Relaxed structures from a DFT study of a Ge dangling bond (backed by three Ge) near the interface of GeO2 on Ge(110)

They can include metastable forms and reference structures, such as a clean host or a free molecule. Learned potentials proposed many of the starting structures, and made any amorphous part.

A periodic cell (Ge254H7O142, net moment 1 μB), relaxed in HSE06:
403
Lattice="11.3532 12.0419 0 -11.3532 12.0419 0 -0.2367 0.3268 27.2834" pbc="T T T"
Ge -2.878 6.136 0.749
Ge 8.484 10.117 0.73
Ge -8.589 14.145 0.698
Ge 2.77 14.151 0.699
Ge 2.616 6.17 0.766
Ge -8.701 10.076 0.811
Ge -2.956 10.117 0.805
Ge 2.658 10.077 0.807
Ge 1.332 12.175 0.848
Ge -2.881 18.173 0.753
Ge 2.605 18.215 0.768
Ge 1.322 4.077 0.879
Ge -10.031 12.172 0.857
Ge -4.268 12.166 0.924
Ge 7.114 12.153 0.895
Ge -4.098 16.032 0.878
Ge 7.248 16.043 0.885
Ge 1.319 16.119 0.886
Ge -4.3 8.111 1.046
Ge 1.189 8.141 1.047
Ge 7.084 8.133 1.026
Ge -2.704 14.001 0.971
Ge 8.642 14.017 0.985
Ge 1.175 20.187 1.044
Ge 4.235 6.107 2.71
Ge -7.107 14.162 2.705
Ge 4.259 14.159 2.698
Ge 4.22 18.152 2.72
Ge -1.479 6.107 2.827
Ge -7.195 10.105 2.815
Ge -1.538 10.142 2.838
Ge 4.163 10.107 2.809
Ge -5.772 12.112 2.833
Ge 5.598 12.102 2.821
Ge -5.643 16.143 2.809
Ge 5.704 16.153 2.814
Ge -1.478 18.148 2.828
Ge -1.536 22.184 2.831
Ge -0.011 4.13 2.934
Ge -11.365 12.087 2.923
Ge -0.01 12.087 2.91
Ge -0.013 16.17 2.939
Ge -1.355 2.09 2.973
Ge -5.734 8.117 2.993
Ge -0.13 8.143 3.048
Ge 5.627 8.125 2.98
Ge -1.355 14.129 2.965
Ge -0.13 20.186 3.054
Ge 2.825 14.141 4.749
Ge 2.843 6.109 4.791
Ge -4.339 12.133 4.837
Ge 7.02 12.132 4.832
Ge -8.534 14.146 4.755
Ge 2.837 18.149 4.8
Ge 1.419 4.119 4.896
Ge -2.895 6.104 4.854
Ge 1.396 8.103 4.938
Ge -8.544 10.105 4.865
Ge -2.911 10.14 4.863
Ge 2.811 10.104 4.861
Ge 8.443 10.138 4.867
Ge -9.934 12.117 4.888
Ge 1.419 12.115 4.88
Ge -2.895 14.132 4.867
Ge 8.458 14.135 4.873
Ge -4.313 16.145 4.869
Ge 7.039 16.148 4.871
Ge 1.421 16.156 4.899
Ge -2.894 18.143 4.853
Ge 1.395 20.145 4.943
Ge -4.308 8.116 4.971
Ge 7.048 8.116 4.962
Ge 4.228 6.114 6.839
Ge -1.46 10.121 6.846
Ge -5.729 12.138 6.845
Ge 5.626 12.138 6.841
Ge -7.15 14.142 6.803
Ge 4.204 14.141 6.801
Ge 4.228 18.156 6.843
Ge -1.457 2.098 6.861
Ge -0.034 4.107 6.878
Ge -1.464 6.106 6.867
Ge -0.044 8.107 6.909
Ge -7.125 10.114 6.865
Ge 4.229 10.114 6.862
Ge -11.391 12.131 6.866
Ge -0.037 12.13 6.861
Ge -1.457 14.138 6.856
Ge -5.72 16.142 6.867
Ge -0.034 16.146 6.878
Ge 5.632 16.142 6.87
Ge -1.464 18.146 6.867
Ge -0.044 20.148 6.913
Ge -1.458 22.163 6.852
Ge -5.708 8.111 6.97
Ge 5.645 8.11 6.964
Ge 2.802 6.114 8.848
Ge -8.571 10.114 8.849
Ge 2.783 10.114 8.846
Ge -4.28 12.135 8.819
Ge 7.074 12.135 8.818
Ge -8.579 14.14 8.812
Ge 2.775 14.139 8.811
Ge 1.373 4.12 8.886
Ge -2.862 6.107 8.903
Ge 1.369 8.103 8.901
Ge -2.873 10.115 8.859
Ge 8.479 10.115 8.862
Ge -9.989 12.127 8.873
Ge 1.365 12.126 8.868
Ge -2.864 14.144 8.857
Ge 8.489 14.144 8.861
Ge -4.287 16.146 8.861
Ge 7.066 16.146 8.864
Ge 1.373 16.162 8.886
Ge -2.861 18.148 8.902
Ge 2.802 18.155 8.851
Ge 1.369 20.145 8.903
Ge -4.286 8.104 8.97
Ge 7.067 8.103 8.966
Ge -7.112 10.107 10.814
Ge 4.241 10.106 10.812
Ge -5.723 12.124 10.784
Ge 5.63 12.124 10.783
Ge -7.138 14.136 10.794
Ge 4.214 14.136 10.794
Ge -5.728 16.141 10.837
Ge 5.624 16.141 10.839
Ge -1.439 2.131 10.854
Ge -0.036 4.133 10.902
Ge 4.211 6.1 10.869
Ge -0.025 8.112 10.918
Ge -1.455 10.101 10.855
Ge -0.059 12.125 10.872
Ge -1.438 14.173 10.85
Ge -0.034 16.175 10.903
Ge 4.211 18.143 10.871
Ge -0.025 20.154 10.919
Ge -1.456 22.142 10.859
Ge -0.06 24.167 10.875
Ge -1.493 6.121 10.961
Ge -5.712 8.102 10.988
Ge 5.642 8.101 10.985
Ge -1.492 18.162 10.96
Ge -4.192 12.128 12.68
Ge 7.159 12.128 12.681
Ge -8.448 10.149 12.838
Ge 2.906 10.148 12.837
Ge -9.941 12.088 12.83
Ge 1.413 12.088 12.828
Ge -8.566 14.113 12.785
Ge 2.788 14.113 12.787
Ge -2.89 14.175 12.808
Ge 8.46 14.174 12.812
Ge 1.366 4.077 12.918
Ge 2.797 6.1 12.885
Ge 1.455 8.143 12.885
Ge -2.86 10.078 12.854
Ge 8.492 10.079 12.857
Ge -4.409 16.138 12.891
Ge 1.369 16.121 12.918
Ge 6.942 16.137 12.895
Ge 2.8 18.143 12.887
Ge 1.455 20.185 12.885
Ge -2.98 6.106 12.974
Ge -2.978 18.149 12.972
Ge -4.366 8.146 13.085
Ge 6.987 8.145 13.083
Ge -5.483 12.3 14.686
Ge 5.87 12.3 14.689
Ge -1.501 1.941 14.811
Ge -0.036 8.063 14.822
Ge -1.454 10.039 14.841
Ge -6.994 10.377 14.837
Ge 4.359 10.377 14.836
Ge -0.051 12.014 14.783
Ge -1.495 13.985 14.805
Ge -7.154 14.074 14.773
Ge 4.197 14.072 14.778
Ge -0.035 20.108 14.822
Ge -1.454 22.082 14.844
Ge -0.052 24.058 14.785
Ge -0.16 3.998 14.875
Ge -1.453 6.074 14.908
Ge -0.156 16.043 14.875
Ge -5.912 16.182 14.882
Ge 5.442 16.181 14.887
Ge -1.451 18.118 14.907
Ge 4.139 6.239 14.955
Ge 4.142 18.282 14.959
Ge -5.836 8.258 15.181
Ge 5.513 8.256 15.177
H -2.344 10.03 16.085
H 9.011 10.03 16.089
O -8.214 10.698 16.072
O 3.137 10.694 16.07
O -4.325 12.393 16.072
O 7.028 12.392 16.076
O -8.243 13.665 16.12
O 3.108 13.66 16.124
O -4.632 16.01 16.101
O 6.722 16.009 16.106
O 3.009 6.22 16.326
O -10.564 11.979 16.346
O 0.787 11.97 16.345
O 3.008 18.262 16.327
O 0.823 4.053 16.358
O 0.802 8.106 16.389
O 0.828 16.101 16.357
O 0.809 20.158 16.385
O -2.269 6.332 16.476
O -2.272 18.378 16.473
Ge -8.878 12.16 16.738
Ge 2.473 12.154 16.74
Ge -2.893 13.263 16.668
Ge 8.457 13.263 16.679
O -5.214 8.184 16.854
O 6.126 8.178 16.853
H -5.022 11.44 17.209
H 6.327 11.436 17.208
Ge 2.025 7.284 17.289
Ge 2.027 19.331 17.287
O -5.724 10.904 17.627
O 5.621 10.9 17.62
O -2.13 12.063 17.738
O -0.252 1.924 17.774
O 9.215 12.06 17.751
O -0.234 13.967 17.766
Ge -4.454 15.736 17.81
Ge 6.897 15.739 17.816
Ge 0.235 3.572 17.926
O -3.359 14.406 17.912
O 7.986 14.403 17.924
Ge 0.237 15.618 17.925
Ge -2.212 5.815 18.137
O 2.912 8.541 18.085
Ge -2.216 17.857 18.132
O 2.923 20.583 18.082
Ge -5.247 9.344 18.191
Ge 6.095 9.341 18.188
O -8.623 12.276 18.446
O 2.726 12.266 18.448
O -1.096 4.539 18.46
O -3.787 5.139 18.515
O 1.305 6.308 18.537
O -1.101 16.579 18.451
O -3.79 17.18 18.51
O 1.298 18.361 18.534
O -5.928 15.239 18.592
O 5.416 15.255 18.595
O -3.629 9.286 18.847
O 7.714 9.282 18.839
Ge 10.412 12.746 18.825
Ge -0.938 12.752 18.813
O 1.524 3.596 19.081
O 1.516 15.653 19.09
O -1.873 7.128 19.24
O -1.878 19.169 19.238
O 0.151 11.523 19.389
O 0.157 23.559 19.382
O 3.814 5.267 19.471
O 3.802 17.323 19.479
Ge 2.077 5.156 19.604
O -6.264 9.055 19.576
O 5.08 9.055 19.575
Ge 2.065 17.215 19.61
Ge -7.974 8.877 19.729
Ge 3.37 8.874 19.733
Ge -9.518 11.713 19.826
Ge 1.83 11.711 19.831
Ge -3.084 8.121 20.013
Ge -6.564 15.977 20.035
Ge 4.779 15.991 20.038
Ge -3.093 20.161 20.007
O 9.886 13.648 20.202
O -1.483 13.669 20.173
O -4.412 7.082 20.435
O -8.877 10.204 20.386
O 2.467 10.2 20.392
O -4.42 19.122 20.431
O 3.126 7.617 20.9
O 3.129 19.667 20.902
O -7.674 15.084 21.011
O 3.669 15.095 21.012
O -5.194 16.401 21.012
O 6.148 16.411 21.018
O -9.4 12.859 21.127
O 1.947 12.863 21.128
O 1.493 5.422 21.216
O 1.471 17.495 21.217
O -3.84 12.772 21.348
O 7.508 12.759 21.339
O -2.583 8.952 21.468
O -2.596 20.997 21.46
Ge -4.672 5.89 21.647
Ge -4.675 17.927 21.641
O -6.676 12.521 21.662
O 4.667 12.53 21.654
Ge -2.351 13.616 21.654
Ge 8.991 13.605 21.668
Ge -8.015 13.609 21.856
Ge 3.33 13.619 21.855
Ge 1.965 6.91 21.975
Ge 1.957 18.98 21.975
O -2.662 3.205 22.088
O -2.639 15.253 22.092
O 0.553 7.905 22.186
O -5.057 10.382 22.196
O 6.274 10.379 22.186
O 0.562 19.999 22.189
Ge -5.122 12.125 22.327
Ge 6.219 12.123 22.316
O -6.005 6.511 22.595
O 5.339 6.495 22.587
O -3.274 5.714 22.686
Ge 7.696 9.52 22.743
O -3.277 17.759 22.681
Ge -3.634 9.526 22.755
O -1.333 12.998 22.918
O 0.016 10.532 23.029
O 9.978 13.002 22.965
O 0.007 22.607 23.102
Ge -2.727 4.243 23.465
O 2.657 6.476 23.516
O -8.463 13.911 23.513
O 2.883 13.929 23.512
Ge -2.723 16.294 23.464
O 2.645 18.533 23.514
Ge 0.246 8.91 23.568
Ge 0.242 20.971 23.592
O -2.802 10.739 23.657
O 8.52 10.728 23.655
Ge -1.25 11.494 23.749
O -4.136 8.268 23.827
O 7.202 8.257 23.811
Ge 10.056 11.497 23.798
O -4.976 12.771 23.943
O 6.367 12.778 23.929
Ge 5.737 7.348 24.038
Ge -5.603 7.361 24.046
O -1.162 4.483 24.194
O -1.164 16.554 24.199
O -1.198 8.379 24.43
O -6.795 15.93 24.373
O 4.557 15.945 24.375
O -1.206 20.413 24.43
O -6.898 8.412 24.589
O 4.448 8.402 24.586
O -3.919 15.781 24.633
O 7.431 15.782 24.637
O 1.578 8.746 24.711
O 1.568 20.786 24.738
O 1.74 4.221 24.801
Ge -8.291 15.114 24.766
Ge 3.06 15.13 24.767
O 1.746 16.289 24.813
Ge 2.039 7.064 25.023
H -7.368 12.269 25.025
H 3.979 12.285 25.027
Ge 2.03 19.101 25.03
O 0.184 2.1 25.187
O 0.183 14.176 25.171
Ge -5.4 16.488 25.245
Ge 5.953 16.497 25.249
Ge 0.069 3.852 25.253
O -5.233 6.186 25.266
Ge -5.895 12.182 25.323
Ge 5.454 12.188 25.311
Ge 0.07 15.927 25.258
O -5.241 18.219 25.26
O -0.899 11.647 25.438
O 0.45 6.398 25.485
O 10.333 11.647 25.503
O 0.441 18.437 25.501
O -5.372 10.521 25.622
O 5.974 10.525 25.591
Ge -0.9 7.463 25.891
Ge -0.913 19.505 25.896
Ge -6.595 9.352 26.039
Ge 4.764 9.351 26.028
O -8.128 14.346 26.332
O 3.223 14.355 26.329
Ge -0.533 1.038 26.391
O 3.071 6.758 26.39
Ge -0.504 13.084 26.363
O 3.067 18.794 26.393
O -2.268 6.565 26.451
O -2.272 18.593 26.453
O -7.974 10.258 26.596
O 3.386 10.253 26.593
H -2.311 10.408 26.849
O -5.408 13.024 26.763
O 5.956 13.024 26.752
O -2.007 13.888 26.803
O 9.358 13.961 26.816
O -0.219 4.238 26.944
O -5.587 16.097 26.921
O 5.762 16.103 26.924
O -0.227 16.271 26.956
O -5.944 8.292 27.233
O 5.437 8.299 27.218
O -0.403 8.551 27.16
O -0.428 20.603 27.164

A periodic cell (Ge254H7O142, charge -1), relaxed in HSE06:
403
Lattice="11.3532 12.0419 0 -11.3532 12.0419 0 -0.2367 0.3268 27.2834" pbc="T T T"
Ge 8.703 10.093 0.356
Ge -8.595 14.14 0.71
Ge 2.775 14.152 0.711
Ge -2.882 6.105 0.754
Ge 2.623 6.17 0.78
Ge -8.703 10.075 0.816
Ge -2.959 10.111 0.814
Ge 2.673 10.081 0.82
Ge -2.924 18.241 0.767
Ge 2.613 18.215 0.779
Ge 1.324 4.08 0.897
Ge 7.149 11.985 0.879
Ge -10.039 12.168 0.868
Ge -4.26 12.171 0.933
Ge 1.336 12.175 0.853
Ge 7.265 15.988 0.885
Ge -4.086 16.065 0.887
Ge 1.324 16.12 0.899
Ge -4.295 8.095 1.049
Ge 7.128 8.285 1.018
Ge 8.609 13.92 0.982
Ge -2.706 14.018 0.974
Ge 1.2 8.145 1.052
Ge 1.183 20.18 1.069
Ge 4.251 6.123 2.714
Ge 4.272 14.141 2.703
Ge -7.105 14.165 2.71
Ge 4.231 18.14 2.723
Ge -1.633 22.177 2.71
Ge -1.477 6.1 2.828
Ge -7.193 10.105 2.817
Ge -1.535 10.139 2.842
Ge 4.182 10.111 2.822
Ge -5.772 12.113 2.837
Ge 5.63 12.101 2.795
Ge -5.643 16.147 2.81
Ge 5.712 16.14 2.809
Ge -1.487 18.158 2.821
Ge -0.022 4.115 2.941
Ge -0.011 12.089 2.913
Ge -0.021 16.181 2.945
Ge -0.049 24.086 2.918
Ge -1.362 2.072 2.954
Ge -5.736 8.114 2.993
Ge -0.129 8.138 3.048
Ge 5.658 8.13 2.952
Ge -1.353 14.133 2.967
Ge -0.169 20.219 3.051
Ge 2.826 14.141 4.745
Ge 2.844 6.107 4.786
Ge 8.463 10.135 4.824
Ge -4.337 12.134 4.839
Ge 7.018 12.117 4.828
Ge -8.543 14.138 4.751
Ge 2.829 18.152 4.793
Ge 1.419 4.118 4.895
Ge -2.897 6.097 4.853
Ge 1.397 8.102 4.939
Ge -8.552 10.103 4.863
Ge -2.912 10.138 4.864
Ge 2.812 10.103 4.856
Ge -9.95 12.109 4.871
Ge 1.42 12.113 4.882
Ge -2.896 14.136 4.868
Ge 8.459 14.12 4.863
Ge 7.043 16.135 4.868
Ge -4.312 16.151 4.87
Ge 1.42 16.154 4.898
Ge -2.897 18.153 4.851
Ge 1.379 20.147 4.925
Ge -4.308 8.112 4.969
Ge 7.045 8.127 4.958
Ge 4.227 6.116 6.836
Ge -1.461 10.12 6.846
Ge -5.732 12.137 6.844
Ge 5.628 12.136 6.835
Ge -7.155 14.14 6.799
Ge 4.204 14.137 6.798
Ge 4.223 18.155 6.836
Ge -1.467 22.161 6.83
Ge -1.459 2.093 6.852
Ge -0.036 4.102 6.875
Ge -1.465 6.102 6.865
Ge -0.046 8.104 6.908
Ge -7.129 10.112 6.861
Ge 4.228 10.113 6.86
Ge -11.393 12.125 6.859
Ge -0.04 12.131 6.859
Ge -1.458 14.14 6.856
Ge -5.724 16.141 6.864
Ge -0.037 16.15 6.877
Ge 5.63 16.14 6.862
Ge -1.467 18.149 6.864
Ge -0.047 20.151 6.906
Ge -5.712 8.109 6.967
Ge 5.647 8.11 6.959
Ge 2.801 6.112 8.845
Ge -8.573 10.113 8.846
Ge 2.782 10.113 8.843
Ge 8.48 10.114 8.849
Ge -4.282 12.135 8.817
Ge 7.071 12.132 8.814
Ge -8.581 14.138 8.81
Ge 2.774 14.139 8.807
Ge 2.8 18.155 8.847
Ge 1.371 4.119 8.883
Ge -2.864 6.104 8.899
Ge 1.367 8.102 8.899
Ge -2.876 10.114 8.857
Ge -9.992 12.126 8.867
Ge 1.363 12.126 8.867
Ge -2.867 14.144 8.855
Ge 8.487 14.141 8.853
Ge -4.291 16.146 8.859
Ge 7.063 16.143 8.858
Ge 1.371 16.161 8.884
Ge -2.864 18.149 8.9
Ge 1.365 20.143 8.898
Ge -4.288 8.102 8.966
Ge 7.064 8.104 8.963
Ge -1.442 2.13 10.847
Ge -7.114 10.105 10.811
Ge 4.239 10.106 10.81
Ge -5.725 12.124 10.783
Ge 5.63 12.123 10.781
Ge -7.141 14.136 10.793
Ge 4.212 14.134 10.791
Ge -1.44 14.173 10.848
Ge -5.73 16.141 10.836
Ge 5.623 16.14 10.835
Ge -0.037 4.132 10.899
Ge 4.209 6.101 10.867
Ge -0.028 8.111 10.915
Ge -1.457 10.1 10.853
Ge -0.061 12.126 10.87
Ge -0.037 16.176 10.9
Ge 4.209 18.141 10.868
Ge -0.028 20.154 10.915
Ge -1.46 22.142 10.85
Ge -0.062 24.166 10.87
Ge -1.496 6.119 10.958
Ge -5.713 8.101 10.985
Ge 5.641 8.101 10.984
Ge -1.497 18.162 10.959
Ge -4.194 12.128 12.679
Ge 7.159 12.127 12.679
Ge -8.452 10.148 12.835
Ge 2.903 10.149 12.834
Ge -9.943 12.088 12.825
Ge 1.411 12.089 12.826
Ge -8.567 14.112 12.785
Ge 2.787 14.113 12.784
Ge -2.892 14.175 12.807
Ge 8.461 14.173 12.807
Ge 1.366 4.078 12.915
Ge 2.797 6.1 12.884
Ge 1.453 8.143 12.882
Ge -2.86 10.078 12.853
Ge 8.493 10.077 12.852
Ge -4.413 16.138 12.892
Ge 1.366 16.12 12.916
Ge 6.941 16.136 12.891
Ge 2.798 18.143 12.885
Ge 1.452 20.184 12.882
Ge -2.981 6.106 12.971
Ge -2.982 18.149 12.973
Ge -4.368 8.146 13.083
Ge 6.984 8.146 13.082
Ge -5.484 12.3 14.685
Ge 5.87 12.299 14.686
Ge -1.497 1.94 14.803
Ge -0.037 8.062 14.819
Ge -1.453 10.039 14.839
Ge -6.998 10.378 14.831
Ge 4.356 10.378 14.832
Ge -0.05 12.014 14.782
Ge -1.497 13.983 14.803
Ge -7.156 14.073 14.775
Ge 4.198 14.073 14.775
Ge -0.037 20.104 14.82
Ge -1.454 22.08 14.84
Ge -0.049 24.054 14.782
Ge -0.159 3.999 14.871
Ge -1.455 6.074 14.905
Ge -0.16 16.043 14.872
Ge -5.913 16.183 14.883
Ge 5.441 16.182 14.883
Ge -1.456 18.117 14.908
Ge 4.14 6.242 14.954
Ge 4.141 18.283 14.955
Ge -5.838 8.26 15.177
Ge 5.515 8.259 15.176
H -2.342 10.029 16.085
H 9.012 10.029 16.086
O -8.206 10.697 16.08
O 3.142 10.697 16.075
O -4.327 12.388 16.074
O 7.028 12.387 16.075
O -8.242 13.663 16.125
O 3.111 13.663 16.124
O -4.635 16.016 16.106
O 6.72 16.015 16.105
O 3.014 6.224 16.331
O -10.562 11.969 16.345
O 0.789 11.973 16.345
O 3.014 18.264 16.33
O 0.827 4.06 16.353
O 0.8 8.104 16.387
O 0.825 16.105 16.355
O 0.802 20.147 16.388
O -2.269 6.333 16.475
O -2.268 18.377 16.48
Ge -8.877 12.157 16.741
Ge 2.475 12.157 16.74
Ge -2.895 13.261 16.667
Ge 8.46 13.259 16.668
O -5.217 8.194 16.852
O 6.13 8.187 16.853
H -5.025 11.443 17.217
H 6.327 11.439 17.213
Ge 2.025 7.287 17.289
Ge 2.026 19.327 17.289
O -5.724 10.914 17.65
O 5.625 10.908 17.639
O -2.13 12.062 17.739
O 9.225 12.061 17.741
O -0.237 1.925 17.763
O -0.24 13.97 17.764
Ge -4.452 15.738 17.813
Ge 6.903 15.737 17.812
Ge 0.241 3.575 17.921
O -3.36 14.404 17.91
O 7.994 14.404 17.91
Ge 0.239 15.62 17.923
Ge -2.209 5.815 18.136
O 2.905 8.548 18.085
Ge -2.212 17.859 18.141
O 2.91 20.587 18.085
Ge -5.252 9.346 18.195
Ge 6.098 9.343 18.193
O -8.628 12.274 18.45
O 2.727 12.272 18.448
O -1.091 4.54 18.456
O -3.781 5.135 18.515
O 1.306 6.31 18.537
O -1.092 16.585 18.461
O -3.784 17.177 18.516
O 1.306 18.352 18.538
O -5.925 15.243 18.6
O 5.43 15.244 18.6
O -3.633 9.284 18.849
O 7.715 9.282 18.847
Ge -0.939 12.755 18.814
Ge 10.415 12.755 18.816
O 1.528 3.601 19.079
O 1.527 15.644 19.077
O -1.871 7.13 19.237
O -1.877 19.173 19.245
O 0.153 11.53 19.391
O 0.153 23.571 19.394
O 3.815 5.269 19.477
O 3.817 17.315 19.469
Ge 2.078 5.16 19.607
O -6.271 9.046 19.576
O 5.078 9.049 19.576
Ge 2.08 17.202 19.606
Ge -7.982 8.873 19.733
Ge 3.368 8.875 19.733
Ge -9.519 11.715 19.834
Ge 1.833 11.717 19.833
Ge -3.084 8.119 20.014
Ge -6.562 15.981 20.043
Ge 4.792 15.986 20.04
Ge -3.092 20.163 20.019
O -1.489 1.633 20.171
O -1.49 13.671 20.172
O -4.409 7.076 20.43
O -8.881 10.204 20.39
O 2.469 10.205 20.392
O -4.417 19.117 20.432
O 3.117 7.617 20.898
O 3.119 19.659 20.899
O -7.674 15.084 21.012
O 3.674 15.094 21.007
O -5.196 16.405 21.024
O 6.157 16.408 21.023
O -9.397 12.86 21.134
O 1.952 12.867 21.129
O 1.489 5.425 21.217
O 1.495 17.464 21.218
O -3.843 12.778 21.354
O 7.507 12.786 21.35
O -2.583 8.951 21.468
O -2.598 21 21.471
Ge -4.668 5.89 21.65
O -6.676 12.524 21.675
O 4.673 12.536 21.664
Ge -2.35 13.617 21.658
Ge 9.002 13.619 21.657
Ge -4.673 17.932 21.652
Ge -8.015 13.614 21.868
Ge 3.335 13.622 21.862
Ge 1.96 6.913 21.98
Ge 1.96 18.955 21.979
O -2.632 3.217 22.095
O -2.633 15.255 22.095
O 0.549 7.907 22.192
O -5.053 10.384 22.195
O 6.289 10.399 22.193
O 0.544 19.943 22.185
Ge -5.121 12.127 22.337
Ge 6.227 12.142 22.336
O -6.002 6.517 22.591
O 5.344 6.507 22.595
O -3.268 5.72 22.686
O -3.272 17.76 22.685
Ge -3.632 9.527 22.757
Ge 7.705 9.537 22.76
O -1.324 12.993 22.911
O 10.027 12.994 22.909
O 0.02 10.53 23.04
O 0.003 22.562 23.03
Ge -2.716 4.254 23.471
O 2.657 6.477 23.516
O -8.466 13.924 23.521
O 2.877 13.938 23.512
Ge -2.722 16.294 23.471
O 2.657 18.522 23.517
Ge 0.247 8.907 23.58
Ge 0.231 20.941 23.574
O -2.798 10.741 23.655
O 8.542 10.751 23.653
O -4.134 8.268 23.825
O 7.204 8.268 23.817
Ge -1.246 11.496 23.755
Ge 10.1 11.495 23.753
O 6.364 12.805 23.943
Ge -5.602 7.361 24.048
O -4.973 12.768 23.953
Ge 5.742 7.355 24.052
O -1.157 4.508 24.204
O -1.163 16.551 24.203
O -1.198 8.378 24.44
O -6.792 15.933 24.384
O 4.561 15.943 24.374
O -1.211 20.405 24.43
O -6.894 8.412 24.589
O 4.439 8.389 24.601
O -3.921 15.775 24.629
O 7.435 15.784 24.631
O 1.582 8.741 24.716
O 1.57 20.775 24.707
O 1.751 4.242 24.815
Ge -8.291 15.122 24.781
Ge 3.063 15.132 24.774
O 1.75 16.291 24.814
Ge 2.046 7.059 25.03
H -7.366 12.271 25.031
H 3.972 12.31 25.022
Ge 2.025 19.093 25.028
O 0.192 2.135 25.191
O 0.182 14.183 25.177
Ge 0.076 3.884 25.27
O -5.229 6.183 25.262
Ge -5.894 12.178 25.333
Ge 5.444 12.203 25.325
Ge 0.075 15.935 25.266
Ge -5.395 16.489 25.256
Ge 5.957 16.494 25.252
O -5.225 18.219 25.262
O -0.9 11.656 25.442
O 10.459 11.655 25.434
O 0.451 6.396 25.481
O 5.955 10.526 25.53
O 0.434 18.425 25.478
O -5.372 10.517 25.625
Ge -0.899 7.459 25.901
Ge -0.914 19.499 25.901
Ge -6.595 9.347 26.045
Ge 4.764 9.359 26.032
O -8.13 14.349 26.342
O 3.225 14.364 26.337
Ge -0.513 1.043 26.378
O 3.074 6.75 26.398
Ge -0.502 13.092 26.373
O 3.06 18.799 26.394
O -2.268 6.562 26.456
O -2.267 18.596 26.478
O -7.974 10.251 26.599
O 3.383 10.264 26.593
O -5.408 13.02 26.772
O 5.939 12.983 26.791
O -2.007 13.893 26.808
O 9.36 13.929 26.809
H -2.31 10.406 26.859
O -5.577 16.097 26.93
O 5.766 16.098 26.923
O -0.219 4.257 26.959
O -0.219 16.274 26.963
O -0.373 20.593 27.142
O -5.936 8.282 27.23
O 5.452 8.337 27.234
O -0.394 8.549 27.163
